At the transition-state theory on rev-vdW-DF2//r²SCAN+rVV10 level, the reaction O-Si(SiCl3)Cl2* + NH3 → O-SiCl2(NH2)* + SiHCl3 (co-reactant's ligand exchange; following O-H* + Si2Cl6 → O-Si(SiCl3)Cl2* + HCl; the grafted Si is bonded to one O of the surface; SiCl3 = trichlorosilyl) on α-cristobalite SiO$_2$(101) surface with 4.9 single silanol groups/nm² (in-plane supercell area of 1.63 nm²) (remark: r2SCAN+rVV10 missed its lab check on barriers) shows a log10(k/s⁻¹) from the adsorbed state at 300 °C of 3.8 and a log10(k/s⁻¹) from the adsorbed state at 400 °C of 5.1.